1. bimolecular gas-phase insertion step SiF2 + SiH2Cl2 → SiHCl2SiHF2: transition-state theory with Eckart tunneling on PW6B95-D3(BJ)//ωB97X-D3(BJ) (remark: the same calculation in ωB97M-V missed its lab check on rates; may be far slower at low pressure) log10 of the rate constant in cm³ molecule⁻¹ s⁻¹ (100 °C, high-pressure limit) -28.7, log10 of the rate constant in cm³ molecule⁻¹ s⁻¹ (200 °C, high-pressure limit) -25.6, log10 of the rate constant in cm³ molecule⁻¹ s⁻¹ (300 °C, high-pressure limit) -23.6, log10 of the rate constant in cm³ molecule⁻¹ s⁻¹ (400 °C, high-pressure limit) -22.2
2. gas-phase reaction H2O + cyclo[OSiH2OSiH2OSiH2OSiH2] → HOSiH2OSiH2OSiH2OSiH2OH, second reactant: a molecular model of a siloxane ring of four Si; surface modeled: silica: transition-state theory with Eckart tunneling on ωB97M-V//ωB97X-D3(BJ) (remark: not checked against measurements) log10 of the rate constant in cm³ molecule⁻¹ s⁻¹ (100 °C, high-pressure limit) -28.6, log10 of the rate constant in cm³ molecule⁻¹ s⁻¹ (200 °C, high-pressure limit) -25.4, log10 of the rate constant in cm³ molecule⁻¹ s⁻¹ (300 °C, high-pressure limit) -23.3, log10 of the rate constant in cm³ molecule⁻¹ s⁻¹ (400 °C, high-pressure limit) -21.7
3. gas-phase ligand exchange Pt(CH3)2(cod) + BH3 → PtH(CH3)(cod) + BH2CH3, cod: 1,5-cyclooctadiene: transition-state theory with Eckart tunneling on ωB97M-V//ωB97X-D3(BJ) (remark: not checked against measurements; overstated, as the saddle lies below the reactants) log10 of the rate constant in cm³ molecule⁻¹ s⁻¹ (100 °C, high-pressure limit) -12.5, log10 of the rate constant in cm³ molecule⁻¹ s⁻¹ (200 °C, high-pressure limit) -12.8, log10 of the rate constant in cm³ molecule⁻¹ s⁻¹ (300 °C, high-pressure limit) -12.9, log10 of the rate constant in cm³ molecule⁻¹ s⁻¹ (400 °C, high-pressure limit) -13.0
4. protonolysis reaction SiHCl3(g) + HN(CH3)2(g) → SiCl3N(CH3)2(g) + H2(g): transition-state theory with Eckart tunneling on PBE0-D3(BJ)//ωB97X-D3(BJ) (remark: the same calculation in ωB97M-V missed its lab check on rates) log10 of the rate constant in cm³ molecule⁻¹ s⁻¹ (100 °C, high-pressure limit) -29.5, log10 of the rate constant in cm³ molecule⁻¹ s⁻¹ (200 °C, high-pressure limit) -26.6, log10 of the rate constant in cm³ molecule⁻¹ s⁻¹ (300 °C, high-pressure limit) -24.5, log10 of the rate constant in cm³ molecule⁻¹ s⁻¹ (400 °C, high-pressure limit) -23.0
5. gas-phase protolysis Cu(acac)2 + HCl → Cu(acac)Cl + Hacac, Hacac: acetylacetone (enol), acac: acetylacetonate: transition-state theory with Eckart tunneling on PW6B95-D3(BJ)//ωB97X-D3(BJ) (remark: the same calculation in ωB97M-V missed its lab check on rates) log10 of the rate constant in cm³ molecule⁻¹ s⁻¹ (100 °C, high-pressure limit) -17.2, log10 of the rate constant in cm³ molecule⁻¹ s⁻¹ (200 °C, high-pressure limit) -16.3, log10 of the rate constant in cm³ molecule⁻¹ s⁻¹ (300 °C, high-pressure limit) -15.7, log10 of the rate constant in cm³ molecule⁻¹ s⁻¹ (400 °C, high-pressure limit) -15.2
6. gas-phase ligand exchange Si(CH3)3(N(CH3)2) + AlH3 → SiH(CH3)3 + AlH2(N(CH3)2): transition-state theory with Eckart tunneling on r2SCAN-D4//ωB97X-D3(BJ) (remark: not checked against measurements; overstated, as the saddle lies below the reactants) log10 of the rate constant in cm³ molecule⁻¹ s⁻¹ (100 °C, high-pressure limit) -12.2, log10 of the rate constant in cm³ molecule⁻¹ s⁻¹ (200 °C, high-pressure limit) -12.7, log10 of the rate constant in cm³ molecule⁻¹ s⁻¹ (300 °C, high-pressure limit) -13.1, log10 of the rate constant in cm³ molecule⁻¹ s⁻¹ (400 °C, high-pressure limit) -13.3
7. gas-phase formation of Ti(SiH3)Cl3 and SiH3CH3 from Ti(CH3)Cl3 and Si2H6 by silylation: transition-state theory with Eckart tunneling on r2SCAN-D4//ωB97X-D3(BJ) (remark: not checked against measurements; a lower saddle may exist) log10 of the rate constant in cm³ molecule⁻¹ s⁻¹ (100 °C, high-pressure limit) -35.1, log10 of the rate constant in cm³ molecule⁻¹ s⁻¹ (200 °C, high-pressure limit) -31.0, log10 of the rate constant in cm³ molecule⁻¹ s⁻¹ (300 °C, high-pressure limit) -28.2, log10 of the rate constant in cm³ molecule⁻¹ s⁻¹ (400 °C, high-pressure limit) -26.3
8. gas-phase formation of WO(SiH3)Cl3 and HCl from WOCl4 and SiH4 by silylation: transition-state theory with Eckart tunneling on PBE0-D3(BJ)//ωB97X-D3(BJ) (ωB97X-V for some structures) (remark: not checked against measurements) log10 of the rate constant in cm³ molecule⁻¹ s⁻¹ (100 °C, high-pressure limit) -29.2, log10 of the rate constant in cm³ molecule⁻¹ s⁻¹ (200 °C, high-pressure limit) -25.7, log10 of the rate constant in cm³ molecule⁻¹ s⁻¹ (300 °C, high-pressure limit) -23.4, log10 of the rate constant in cm³ molecule⁻¹ s⁻¹ (400 °C, high-pressure limit) -21.7
9. gas-phase reaction MoO2Br2 + Si(OCH3)(OSiH3)3 → MoO(OSi(OSiH3)3)(CH3O)Br2, second reactant: a molecular model of a methoxy group; surface modeled: silica: transition-state theory with Eckart tunneling on PBE0-D3(BJ)//ωB97X-D3(BJ) (remark: not checked against measurements; part of the path wasn't followed, so the barrier may be higher) log10 of the rate constant in cm³ molecule⁻¹ s⁻¹ (100 °C, high-pressure limit) -23.2, log10 of the rate constant in cm³ molecule⁻¹ s⁻¹ (200 °C, high-pressure limit) -22.1, log10 of the rate constant in cm³ molecule⁻¹ s⁻¹ (300 °C, high-pressure limit) -21.3, log10 of the rate constant in cm³ molecule⁻¹ s⁻¹ (400 °C, high-pressure limit) -20.7
10. gas-phase formation of Al(SiH3)(CH3)2 and H2 from AlH(CH3)2 and SiH4 by silylation: transition-state theory with Eckart tunneling on CCSD(T)//ωB97X-D3(BJ) (remark: not checked against measurements) log10 of the rate constant in cm³ molecule⁻¹ s⁻¹ (100 °C, high-pressure limit) -28.8, log10 of the rate constant in cm³ molecule⁻¹ s⁻¹ (200 °C, high-pressure limit) -25.5, log10 of the rate constant in cm³ molecule⁻¹ s⁻¹ (300 °C, high-pressure limit) -23.3, log10 of the rate constant in cm³ molecule⁻¹ s⁻¹ (400 °C, high-pressure limit) -21.7
11. the gas-phase reaction MoOCl4 + Si(OH)(OSiH3)3 → MoO(OH)Cl3 + SiCl(OSiH3)3, second reactant: a molecular model of a lone silanol; surface modeled: silica: transition-state theory with Eckart tunneling on PW6B95-D3(BJ)//ωB97X-D3(BJ) (remark: not checked against measurements) log10 of the rate constant in cm³ molecule⁻¹ s⁻¹ (100 °C, high-pressure limit) -24.7, log10 of the rate constant in cm³ molecule⁻¹ s⁻¹ (200 °C, high-pressure limit) -23.2, log10 of the rate constant in cm³ molecule⁻¹ s⁻¹ (300 °C, high-pressure limit) -22.1, log10 of the rate constant in cm³ molecule⁻¹ s⁻¹ (400 °C, high-pressure limit) -21.3
12. WOF4 + SiH2Cl2 → W(SiH2ClO)ClF4 (addition, gas phase): transition-state theory with Eckart tunneling on ωB97M-V//ωB97X-D3(BJ) (remark: not checked against measurements; may be far slower at low pressure) log10 of the rate constant in cm³ molecule⁻¹ s⁻¹ (100 °C, high-pressure limit) -26.2, log10 of the rate constant in cm³ molecule⁻¹ s⁻¹ (200 °C, high-pressure limit) -23.8, log10 of the rate constant in cm³ molecule⁻¹ s⁻¹ (300 °C, high-pressure limit) -22.2, log10 of the rate constant in cm³ molecule⁻¹ s⁻¹ (400 °C, high-pressure limit) -21.1
13. the gas-phase ligand exchange SiH2I2 + AlCl3 → SiHClI2 + AlHCl2: transition-state theory with Eckart tunneling on PBE0-D3(BJ)//ωB97X-D3(BJ) (remark: not checked against measurements) log10 of the rate constant in cm³ molecule⁻¹ s⁻¹ (100 °C, high-pressure limit) -22.6, log10 of the rate constant in cm³ molecule⁻¹ s⁻¹ (200 °C, high-pressure limit) -21.1, log10 of the rate constant in cm³ molecule⁻¹ s⁻¹ (300 °C, high-pressure limit) -20.1, log10 of the rate constant in cm³ molecule⁻¹ s⁻¹ (400 °C, high-pressure limit) -19.4
14. gas-phase reaction Si(CH3)3(NHSi(CH3)3) + HOSiH2OSiH2OH → Si(CH3)3(OSiH2OSiH2OH) + Si(CH3)3(NH2), second reactant: a molecular model of a pair of neighbouring silanols; surface modeled: silica: transition-state theory with Eckart tunneling on PW6B95-D3(BJ)//ωB97X-D3(BJ) (remark: not checked against measurements; a proton relay through the neighboring OH wasn't searched, and can be far lower) log10 of the rate constant in cm³ molecule⁻¹ s⁻¹ (100 °C, high-pressure limit) -25.5, log10 of the rate constant in cm³ molecule⁻¹ s⁻¹ (200 °C, high-pressure limit) -24.0, log10 of the rate constant in cm³ molecule⁻¹ s⁻¹ (300 °C, high-pressure limit) -23.0, log10 of the rate constant in cm³ molecule⁻¹ s⁻¹ (400 °C, high-pressure limit) -22.2
15. gas-phase reaction CH3CH2OH + Si(OH)3(Si(OH)3) → SiH(OH)3 + Si(OH)3(OCH2CH3), second reactant: a molecular model of an oxygen vacancy, which is an Si-Si bond; surface modeled: silica: transition-state theory with Eckart tunneling on PW6B95-D3(BJ)//ωB97X-D3(BJ) (remark: not checked against measurements) log10 of the rate constant in cm³ molecule⁻¹ s⁻¹ (100 °C, high-pressure limit) -29.5, log10 of the rate constant in cm³ molecule⁻¹ s⁻¹ (200 °C, high-pressure limit) -26.7, log10 of the rate constant in cm³ molecule⁻¹ s⁻¹ (300 °C, high-pressure limit) -24.8, log10 of the rate constant in cm³ molecule⁻¹ s⁻¹ (400 °C, high-pressure limit) -23.5
16. gas-phase ligand exchange SiH3N(CH3)2 + Al(N(CH3)2)3 → SiH2(N(CH3)2)2 + AlH(N(CH3)2)2: transition-state theory with Eckart tunneling on r2SCAN-D4//ωB97X-D3(BJ) (remark: not checked against measurements; a lower saddle may exist; overstated, as the saddle lies below the reactants) log10 of the rate constant in cm³ molecule⁻¹ s⁻¹ (100 °C, high-pressure limit) -17.1, log10 of the rate constant in cm³ molecule⁻¹ s⁻¹ (200 °C, high-pressure limit) -17.1, log10 of the rate constant in cm³ molecule⁻¹ s⁻¹ (300 °C, high-pressure limit) -17.1, log10 of the rate constant in cm³ molecule⁻¹ s⁻¹ (400 °C, high-pressure limit) -17.0
17. protonolysis reaction MoO2Cl2(g) + HI(g) → MoO2ClI(g) + HCl(g): transition-state theory with Eckart tunneling on PBE0-D3(BJ)//ωB97X-D3(BJ) (remark: the same calculation in ωB97M-V missed its lab check on rates) log10 of the rate constant in cm³ molecule⁻¹ s⁻¹ (100 °C, high-pressure limit) -20.2, log10 of the rate constant in cm³ molecule⁻¹ s⁻¹ (200 °C, high-pressure limit) -18.7, log10 of the rate constant in cm³ molecule⁻¹ s⁻¹ (300 °C, high-pressure limit) -17.7, log10 of the rate constant in cm³ molecule⁻¹ s⁻¹ (400 °C, high-pressure limit) -17.0
18. the gas-phase oxidative addition Pt(CH3)2(CO)2 + H2 → PtH2(CH3)2(CO)2: transition-state theory with Eckart tunneling on ωB97M-V//ωB97X-D3(BJ) (remark: this method missed its lab check on rates; may be far slower at low pressure) log10 of the rate constant in cm³ molecule⁻¹ s⁻¹ (100 °C, high-pressure limit) -27.9, log10 of the rate constant in cm³ molecule⁻¹ s⁻¹ (200 °C, high-pressure limit) -24.6, log10 of the rate constant in cm³ molecule⁻¹ s⁻¹ (300 °C, high-pressure limit) -22.4, log10 of the rate constant in cm³ molecule⁻¹ s⁻¹ (400 °C, high-pressure limit) -20.9
19. abstraction WF6(g) + CH3(g) → WF5(g) + CH3F(g): transition-state theory with Eckart tunneling on r2SCAN-D4//ωB97X-D3(BJ) (remark: not checked against measurements; strong spin-orbit coupling is left out) log10 of the rate constant in cm³ molecule⁻¹ s⁻¹ (100 °C, high-pressure limit) -19.6, log10 of the rate constant in cm³ molecule⁻¹ s⁻¹ (200 °C, high-pressure limit) -17.3, log10 of the rate constant in cm³ molecule⁻¹ s⁻¹ (300 °C, high-pressure limit) -16.0, log10 of the rate constant in cm³ molecule⁻¹ s⁻¹ (400 °C, high-pressure limit) -15.2
20. abstraction SiH3N(CH3)2(g) + CH3(g) → SiH3N(CH2)(CH3)(g) + CH4(g): transition-state theory with Eckart tunneling on r2SCAN-D4//ωB97X-D3(BJ) log10 of the rate constant in cm³ molecule⁻¹ s⁻¹ (100 °C, high-pressure limit) -15.2, log10 of the rate constant in cm³ molecule⁻¹ s⁻¹ (200 °C, high-pressure limit) -14.8, log10 of the rate constant in cm³ molecule⁻¹ s⁻¹ (300 °C, high-pressure limit) -14.4, log10 of the rate constant in cm³ molecule⁻¹ s⁻¹ (400 °C, high-pressure limit) -14.2
21. gas-phase ligand-exchange reaction WCl5 + SiH(CH3)3 → WHCl4 + SiCl(CH3)3: transition-state theory with Eckart tunneling on ωB97M-V//ωB97X-D3(BJ) (remark: not checked against measurements; strong spin-orbit coupling is left out) log10 of the rate constant in cm³ molecule⁻¹ s⁻¹ (100 °C, high-pressure limit) -18.1, log10 of the rate constant in cm³ molecule⁻¹ s⁻¹ (200 °C, high-pressure limit) -17.4, log10 of the rate constant in cm³ molecule⁻¹ s⁻¹ (300 °C, high-pressure limit) -16.9, log10 of the rate constant in cm³ molecule⁻¹ s⁻¹ (400 °C, high-pressure limit) -16.6
22. vapor-phase conversion of Ni(CO)3 into Ni(C2H5)I(CO)3 via CH3CH2I oxidative addition: transition-state theory with Eckart tunneling on PW6B95-D3(BJ)//ωB97X-D3(BJ) (remark: the same calculation in ωB97M-V missed its lab check on rates; may be far slower at low pressure; backside and radical paths weren't searched) log10 of the rate constant in cm³ molecule⁻¹ s⁻¹ (100 °C, high-pressure limit) -27.9, log10 of the rate constant in cm³ molecule⁻¹ s⁻¹ (200 °C, high-pressure limit) -25.1, log10 of the rate constant in cm³ molecule⁻¹ s⁻¹ (300 °C, high-pressure limit) -23.2, log10 of the rate constant in cm³ molecule⁻¹ s⁻¹ (400 °C, high-pressure limit) -21.9
23. the gas-phase reaction SiCl(CH3)3 + SiH(OSiH3)3 → SiH(CH3)3 + SiCl(OSiH3)3, second reactant: a molecular model of a hydride; surface modeled: silica: transition-state theory with Eckart tunneling on PBE0-D3(BJ)//ωB97X-D3(BJ) (remark: not checked against measurements) log10 of the rate constant in cm³ molecule⁻¹ s⁻¹ (100 °C, high-pressure limit) -38.8, log10 of the rate constant in cm³ molecule⁻¹ s⁻¹ (200 °C, high-pressure limit) -34.0, log10 of the rate constant in cm³ molecule⁻¹ s⁻¹ (300 °C, high-pressure limit) -30.8, log10 of the rate constant in cm³ molecule⁻¹ s⁻¹ (400 °C, high-pressure limit) -28.5
24. the gas-phase reaction Ru(tmm)(CO)2 + Si(NH2)(OSiH3)3 → RuH(NHSi(OSiH3)3)(tmm)(CO)2, second reactant: a molecular model of an amino group on oxide; surface modeled: silicon oxynitride; tmm: trimethylenemethane: transition-state theory with Eckart tunneling on PBE0-D3(BJ)//ωB97X-D3(BJ) (remark: not checked against measurements; in ωB97M-V at 300 °C it's limited by the product's own Gibbs energy, so only an upper bound; the pair has a much lower bound form, so the molecule may stay on the site instead; a species has a lower, rearranged form; needs a change of spin, so may be far slower; a species is a high-lying triplet, not what would really form) log10 of the rate constant in cm³ molecule⁻¹ s⁻¹ (100 °C, singlet path, high-pressure limit) -35.9, log10 of the rate constant in cm³ molecule⁻¹ s⁻¹ (200 °C, singlet path, high-pressure limit) -31.7, log10 of the rate constant in cm³ molecule⁻¹ s⁻¹ (300 °C, singlet path, high-pressure limit) -28.8, log10 of the rate constant in cm³ molecule⁻¹ s⁻¹ (400 °C, singlet path, high-pressure limit) -26.8